Si-substituted AlN (P63mc, Al-site dopant fraction 1.39%, dopant density 6.7×10²⁰ cm⁻³), q = 0 dopants in a periodic supercell, undoped-host r2SCAN lattice parameters, site symmetry Cs, scalar-relativistic by TASK on r2SCAN geometries (remark: not checked against measurements; another form is close in energy, and other methods may prefer it) => proportion of the CBM wavefunction residing on Si 1.6 %, CBM spin splitting (minority − majority) -0.065 eV